Calculated properties

| compound | space group | case | theory | formation energy [eV per atom] | measured |
|---|---|---|---|---|---|
| PtLaSr | Pmmn | - | r2SCAN+rVV10 | -0.8 | - |
| InCdAgSe3 | C2221 | - | r2SCAN+rVV10 | -0.6 | - |
| InMgF5 | C2/c | - | DFT (r2SCAN) | -3.1 | - |
| Zr5Pb3S | P63/mcm | - | DFT (r2SCAN) | -0.8 | - |
| Y2IrGa8 | P4/mmm | - | DFT (r2SCAN) | -0.6 | - |
| SnMgAsP | I212121 | - | r2SCAN+rVV10 | -0.4 | - |
| GeSi2As3 | C2/m | - | optB86b-vdW | -0.1 | - |
| In5Co2Zr2Hf2 | P2/m | - | DFT (r2SCAN) | -0.4 | - |
| Sr4Fe3O10 | I4/mmm | - | r2SCAN+U | -2.4 | - |
| GaZn2Ba6 | I4/mmm | - | r2SCAN+rVV10 | -0.2 | - |
| MgLa3N | Pm-3m | - | r2SCAN+rVV10 | -0.7 | - |
| SrCuTe2 | P4/nmm | - | DFT (r2SCAN) | -1.0 | - |
| Bi5CdLi6 | P2/m | - | r2SCAN+rVV10 | -0.4 | - |
| GdCuIn | P-62m | - | DFT (r2SCAN) | -0.5 | - |
| Sr4Rh | Cmce | - | DFT (r2SCAN) | -0.2 | - |
| Ba12La8ZrTi7Nb8O60 | P3m1 | - | DFT (r2SCAN) | -3.4 | - |
| Ir3TaMg2 | Cmmm | - | DFT (r2SCAN) | -0.6 | - |
| AlMg3Ca2 | P63/mmc | - | r2SCAN+rVV10 | -0.2 | - |
| Cs2Te | Fm-3m | - | r2SCAN+rVV10 | -1.2 | Cs2Te (Pnma): formation enthalpy -361.42 kJ/mol, or -1.2486 eV/atom (solution calorimetry) |
| rutile CrO2 | P42/mnm | - | r2SCAN+U | -2.1 | formation enthalpy -598 kJ/mol (298 K) |
| GaAl7O12 | R-3 | - | hybrid DFT (HSE06) | -3.0 | - |
| Al2Ru2CaB | P4/mmm | - | DFT (PBEsol) | -0.5 | - |
| MgCN2 | I-42d | - | DFT (r2SCAN) | -0.7 | MgCN2 (R-3m): formation enthalpy -60.3 kcal/mol (298 K) |
| Ti27C27H | P3m1 | nonmagnetic calculation | DFT (r2SCAN) | -0.9 | - |
| K2NiO2 | I4/mmm | - | r2SCAN+U | -1.3 | - |
| Ba2InTaO6 | Fm-3m | - | DFT (r2SCAN) | -3.0 | - |
| chalcopyrite BeSiAs2 | I-42d | - | r2SCANh | -0.3 | - |
| GaZn2O2N | Cmc21 | - | DFT (r2SCAN) | -1.3 | - |
| GaAu15Ag20 | Pmm2 | - | DFT (r2SCAN) | -0.1 | - |
| Ba2CdSe3 | Pnma | - | DFT (PBEsol) | -1.6 | - |
| CoCu8Sr15O24 | C2 | - | r2SCAN+U | -2.3 | - |
| In2GeS4 | C2/m | - | DFT (r2SCAN) | -0.6 | - |